Simulation summary

crystal, symmetry, theory, remark, excess enthalpy over a mechanical mixture of P3m1 ZnHgSSe and P3m1 ZnHgSTe [meV atom⁻¹]
ordered Zn0.5Hg0.5S0.5Te0.375Se0.125, "P3m1, #156", hybrid DFT (HSE06), doubtful: it includes the strain energy of another functional's geometry, 1.530